DFT results

3R-MoSSe in R3m, no. 160
functional: DFT (r2SCAN)
remark: doubtful: it includes the strain energy of another functional's geometry
E_f: -0.86 eV/atom

InGa3Sb4 in P-43m
functional: PET-OMAD-S (machine-learned potential)
E_f: -0.10 eV/atom